First-principles data

We ran RPBE//r2SCAN+rVV10 on a neutral Y atom on Ga's site in H/GaN(000$\bar{1}$) (H on three top atoms in four, 1.05 nm² cell) (remark: r2SCAN+rVV10 missed its lab check; includes a rearrangement of the surface) and found that its E$_{seg}$(6→4), negative = favourable is -0.15 eV.